Computed values

[r²SCAN+rVV10] HfRaS₃ [P6₃/mmc, no. 194]: lowest zone-center optical phonon frequency = 26 cm⁻¹, frequency of the highest optical mode at the Γ point (LO–TO splitting included) = 377 cm⁻¹, mean wavenumber of the polar vibrational modes = 62 cm⁻¹
[r²SCAN+rVV10] F₂K₂O₅P₂ [C2/c, no. 15]: lowest zone-center optical phonon frequency = 40 cm⁻¹, frequency of the highest optical mode at the Γ point (LO–TO splitting included) = 1340 cm⁻¹